Calculated properties

## Si-Ge bond oxidation by H2O2 + F⁻ (aqueous, SiGe cluster model SiH(GeH3)2-GeH3), nonconcerted oxidation, 3 additional explicit H₂O, 1 M preformed etchant complex
LC-ωPBE-D3(BJ)/SMD//B3LYP-D4 results
remark: this method missed its lab check; the change with temperature is unreliable; ωB97M-V's barriers for Ge and SiGe are far above those from measured etch rates
lg(k/s⁻¹) per bond from Eyring theory at 80 °C and c(preassociated etchant) = 1 mol/L: -8.9

## the aqueous oxidation of the Si-Si bond of SiF2-Si on an edge of a ten-atom cage cut from silicon and capped with H, as on a (100) face (a cluster model of silicon) by H2SO5, 3 further explicit waters, etchant at 1 mol/L, its parts already together, multistep oxidation
ωB97M-V/C-PCM//B3LYP-D4 results
remark: this method missed its lab check; the change with temperature is unreliable
lg(k/s⁻¹) per bond from Eyring theory at 80 °C and c(preassociated etchant) = 1 mol/L: -5.3
lg(k/s⁻¹) per bond from Eyring theory at 130 °C and c(preassociated etchant) = 1 mol/L: -4.4

## solution-phase oxidation by ClO⁻ of the Ge–Si linkage in GeH(SiH3)2–SiH3 (a cluster mimicking SiGe, with water as solvent), stepwise oxidative pathway, 1 M etchant, 3 added explicit waters
ωB97M-V/C-PCM//B3LYP-D4 results
remark: this method missed its lab check; the change with temperature is unreliable; only the oxidant's O transfer was searched, and its Cl transfer may be much faster; ωB97M-V's barriers for Ge and SiGe are far above those from measured etch rates
common logarithm of the transition-state theory (TST) rate per bond per second in 1 molar etchant at 80 °C: 3.8

## H3O⁺-mediated Y–O bond hydrolysis in Y(OH)F(H2O)–OY(OH)2(H2O) (Y2O3 cluster model) in aqueous solution, 3 additional explicit water molecules, 1 M etchant, hydrolysis
PBE0-D3(BJ)/SMD//B3LYP-D4 results
remark: this method missed its lab check; the change with temperature is unreliable; the metal has fewer neighbors than in many solids, so may react far more easily than its film; the metal may hold too few waters; ωB97M-V's barriers on metals are below measured ones; forms with a further bridge, which can be much lower, were left out
common logarithm of the transition-state theory (TST) rate per bond per second in 1 molar etchant at 80 °C: 6.6
common logarithm of the transition-state theory (TST) rate per bond per second in 1 molar etchant at 160 °C: 7.5

## aqueous-phase reaction SiF3-Si(GeH3)3 + H2O (Si–Si cleavage, SiGe cluster model), extra explicit H2O: 3, medium: pure water, mechanism: associative
r²SCAN-D4/SMD//B3LYP-D4 results
remark: this method missed its lab check; the change with temperature is unreliable
decadic logarithm of the Eyring–Polanyi rate per bond in s⁻¹ at 80 °C in neat water: 1.1
decadic logarithm of the Eyring–Polanyi rate per bond in s⁻¹ at 160 °C in neat water: 1.6

## the aqueous cleavage of the Si-O bond of Si(OH)2F-OSiH3 (a cluster model of SiO2) by water, 2 further explicit waters, in pure water, associative path
PBE0-D3(BJ)/SMD//B3LYP-D4 results
remark: this method missed its lab check; the change with temperature is unreliable
decadic logarithm of the Eyring–Polanyi rate per bond in s⁻¹ at 80 °C in neat water: 2.6
decadic logarithm of the Eyring–Polanyi rate per bond in s⁻¹ at 160 °C in neat water: 2.7

## aqueous oxidation of the Si-Si bond of SiH-Si at a corner of a ten-atom cage cut from silicon and capped with H, as on a (111) face (a cluster model of silicon) by peracetic acid with HF, nonconcerted oxidation, 3 additional explicit H₂O, 1 M preformed etchant complex
r²SCAN-D4/SMD//B3LYP-D4 results
remark: this method missed its lab check; the change with temperature is unreliable
lg(k/s⁻¹) per bond from Eyring theory at 80 °C and c(preassociated etchant) = 1 mol/L: -3.4

## aqueous reaction Si(OH)F2-OH + HF2⁻ (Si–O bond scission), microsolvated by 3 extra waters, 1 mol/L etchant, associative route
DLPNO-CCSD(T)/CBS//B3LYP-D4 plus ωB97M-V/SMD solvation results
remark: this method missed its lab check; the change with temperature is unreliable
common logarithm of the transition-state theory (TST) rate per bond per second in 1 molar etchant at 80 °C: 7.3

## reaction in water in which H2O2, acting with HF, oxidizes the Si–Ge bond of SiH3-GeH3 (a molecular model of SiGe), nonconcerted oxidation, 3 additional explicit H₂O, 1 M preformed etchant complex
LC-ωPBE-D3(BJ)/SMD//B3LYP-D4 results
remark: this method missed its lab check; the change with temperature is unreliable; ωB97M-V's barriers for Ge and SiGe are far above those from measured etch rates
lg(k/s⁻¹) per bond from Eyring theory at 80 °C and c(preassociated etchant) = 1 mol/L: -10.4

## Si-Si bond cleavage in Si(SiH3)(OH)2-SiH3 (a cluster model of silicon) by OH⁻ in aqueous solution, no explicit water beyond the model, etchant concentration 1 mol·L⁻¹, associative mechanism
LC-ωPBE-D3(BJ)/SMD//B3LYP-D4 results
remark: this method missed its lab check; the change with temperature is unreliable; with so few waters the barrier may be far off
common logarithm of the transition-state theory (TST) rate per bond per second in 1 molar etchant at 80 °C: 4.4

## the aqueous oxidation of the Si-H bond of SiF3-H by ClO⁻, 3 further explicit waters, etchant at 1 mol/L, multistep oxidation
ωB97M-V/C-PCM//B3LYP-D4 results
remark: this method missed its lab check; the change with temperature is unreliable; only the oxidant's O transfer was searched, and its Cl transfer may be much faster
common logarithm of the transition-state theory (TST) rate per bond per second in 1 molar etchant at 80 °C: 2.9

## water attack on cluster-modeled CdS (Cd(OH)(H2O)2-SH) with Cd-S bond rupture in aqueous solution, model with 3 extra explicit waters, bond hydrolysis in pure water
PBE0-D3(BJ)/SMD//B3LYP-D4 results
remark: this method missed its lab check; the change with temperature is unreliable; the metal has fewer neighbors than in many solids, so may react far more easily than its film; the metal may hold too few waters; ωB97M-V's barriers on metals are below measured ones
decadic logarithm of the Eyring–Polanyi rate per bond in s⁻¹ at 80 °C in neat water: 2.7
decadic logarithm of the Eyring–Polanyi rate per bond in s⁻¹ at 160 °C in neat water: 2.9

## Ga(OH)2(H2O)-OIn(OH)2(H2O) + H3PO4 reaction in water (Ga-O cleavage, cluster model of In, Ga, Zn or Sn oxide, e.g. IGZO, ITO), pathway with the entering group first bound to the metal, at 1 M etchant with 3 more explicit waters
LC-ωPBE-D3(BJ)/SMD//B3LYP-D4 results
remark: this method missed its lab check; the metal has fewer neighbors than in many solids, so may react far more easily than its film; the metal may hold too few waters; ωB97M-V's barriers on metals are below measured ones; forms with a further bridge, which can be much lower, were left out
common logarithm of the transition-state theory (TST) rate per bond per second in 1 molar etchant at 25 °C: 4.7

## the aqueous cleavage of the Ti-O bond of TiF3-OSi(OH)3 (a cluster model of a silicate of Ti) by acid hydrolysis with H3O⁺, 3 further explicit waters, etchant at 1 mol/L, hydrolysis
PBE0-D3(BJ)/SMD//B3LYP-D4 results
remark: this method missed its lab check; the change with temperature is unreliable; the metal has fewer neighbors than in many solids, so may react far more easily than its film; the metal may hold too few waters; ωB97M-V's barriers on metals are below measured ones; forms with a further bridge, which can be much lower, were left out
common logarithm of the transition-state theory (TST) rate per bond per second in 1 molar etchant at 80 °C: 4.3
common logarithm of the transition-state theory (TST) rate per bond per second in 1 molar etchant at 160 °C: 3.8

## the aqueous cleavage of the Si-N bond of Si(NH2)F2-NHSiH3 (a cluster model of silicon nitride) by H2PO4⁻, 3 further explicit waters, etchant at 1 mol/L, associative path
r²SCAN-D4/SMD//B3LYP-D4 results
remark: this method missed its lab check; the change with temperature is unreliable; probably overstates the barrier, as another protonated group would leave first; ωB97M-V's Si-N barriers are far below those from measured etch rates
common logarithm of the transition-state theory (TST) rate per bond per second in 1 molar etchant at 80 °C: 6.5
common logarithm of the transition-state theory (TST) rate per bond per second in 1 molar etchant at 160 °C: 6.1

## aqueous cleavage of the Si-Si bond of SiH(OSiH3)(SiH3)-SiH3 (a cluster model of silicon's native oxide) by water (helped by H3PO4), microsolvated by 3 extra waters, 1 mol/L etchant, associative route
PBE0-D3(BJ)/SMD//B3LYP-D4 results
remark: this method missed its lab check; the change with temperature is unreliable
common logarithm of the transition-state theory (TST) rate per bond per second in 1 molar etchant at 80 °C: -7.0
common logarithm of the transition-state theory (TST) rate per bond per second in 1 molar etchant at 160 °C: -5.3

## Si–N bond cleavage by aqueous HF2⁻ in the silicon nitride cluster model Si(OH)3-NH2, no explicit water beyond the model, etchant concentration 1 mol·L⁻¹, associative mechanism
DLPNO-CCSD(T)/CBS//B3LYP-D4 plus ωB97M-V/SMD solvation results
remark: this method missed its lab check; the change with temperature is unreliable; with so few waters the barrier may be far off; ωB97M-V's Si-N barriers are far below those from measured etch rates
common logarithm of the transition-state theory (TST) rate per bond per second in 1 molar etchant at 80 °C: 5.7

## H3PO4-assisted aqueous Si–N bond hydrolysis at SiF2-NH in the cyclic silicon nitride cluster model SiF2NH(SiH2NH)2, microsolvated by 3 extra waters, 1 mol/L etchant, associative route
r²SCAN-D4/SMD//B3LYP-D4 results
remark: this method missed its lab check; the change with temperature is unreliable; ωB97M-V's Si-N barriers are far below those from measured etch rates
common logarithm of the transition-state theory (TST) rate per bond per second in 1 molar etchant at 80 °C: 2.1
common logarithm of the transition-state theory (TST) rate per bond per second in 1 molar etchant at 160 °C: 4.0

## the aqueous cleavage of the Si-Si bond of Si(OH)F-Si on an edge of a ten-atom cage cut from silicon and capped with H, as on a (100) face (a cluster model of silicon) by OH⁻ with N(CH3)4⁺, 3 further explicit waters, etchant at 1 mol/L, its parts already together, associative path
LC-ωPBE-D3(BJ)/SMD//B3LYP-D4 results
remark: this method missed its lab check; the change with temperature is unreliable
lg(k/s⁻¹) per bond from Eyring theory at 80 °C and c(preassociated etchant) = 1 mol/L: 4.2

## rupture of the Ti–N bond of Ti(OH)3-NHTi(OH)3 (a molecular model of the oxidised surface of titanium nitride) by the OH⁻ anion in water, 3 additional explicit water molecules, 1 M etchant, hydrolysis
ωB97M-V/C-PCM//B3LYP-D4 results
remark: this method missed its lab check; the change with temperature is unreliable; the metal has fewer neighbors than in many solids, so may react far more easily than its film; the metal may hold too few waters; ωB97M-V's barriers on metals are below measured ones; forms with a further bridge, which can be much lower, were left out
common logarithm of the transition-state theory (TST) rate per bond per second in 1 molar etchant at 80 °C: 11.5

## Sn-O bond breaking in Sn(OH)3-OSn(OH)2CH3 by aqueous HF2⁻, as a cluster model of a tin-oxo resist, pathway with the entering group first bound to the metal, at 1 M etchant with 3 more explicit waters
LC-ωPBE-D3(BJ)/SMD//B3LYP-D4 results
remark: this method missed its lab check; the change with temperature is unreliable; the metal has fewer neighbors than in many solids, so may react far more easily than its film; the metal may hold too few waters; ωB97M-V's barriers on metals are below measured ones; forms with a further bridge, which can be much lower, were left out
common logarithm of the transition-state theory (TST) rate per bond per second in 1 molar etchant at 80 °C: 5.7

## cleavage of the Y–O bond by HF in water for the YCl2(H2O)-OY(OH)2(H2O) cluster model of Y2O3, pathway with the entering group first bound to the metal, at 1 M etchant with 3 more explicit waters
LC-ωPBE-D3(BJ)/SMD//B3LYP-D4 results
remark: this method missed its lab check; the change with temperature is unreliable; another path, with a much lower barrier, may be taken instead; the metal has fewer neighbors than in many solids, so may react far more easily than its film; the metal may hold too few waters; ωB97M-V's barriers on metals are below measured ones; forms with a further bridge, which can be much lower, were left out
common logarithm of the transition-state theory (TST) rate per bond per second in 1 molar etchant at 80 °C: 5.3

## the aqueous oxidation of the Si-Ge bond of SiH(GeH3)2-GeH3 (a cluster model of SiGe) by ClO⁻, 3 further explicit waters, etchant at 1 mol/L, multistep oxidation
LC-ωPBE-D3(BJ)/SMD//B3LYP-D4 results
remark: this method missed its lab check; the change with temperature is unreliable; only the oxidant's O transfer was searched, and its Cl transfer may be much faster; ωB97M-V's barriers for Ge and SiGe are far above those from measured etch rates
common logarithm of the transition-state theory (TST) rate per bond per second in 1 molar etchant at 80 °C: -2.1

## water attack on cluster-modeled InN (InF2(H2O)-NHIn(OH)2(H2O)) with In-N bond rupture in aqueous solution, model with 3 extra explicit waters, bond hydrolysis in pure water
PBE0-D3(BJ)/SMD//B3LYP-D4 results
remark: this method missed its lab check; the change with temperature is unreliable; the metal has fewer neighbors than in many solids, so may react far more easily than its film; the metal may hold too few waters; ωB97M-V's barriers on metals are below measured ones; forms with a further bridge, which can be much lower, were left out
decadic logarithm of the Eyring–Polanyi rate per bond in s⁻¹ at 80 °C in neat water: 3.5
decadic logarithm of the Eyring–Polanyi rate per bond in s⁻¹ at 160 °C in neat water: 5.1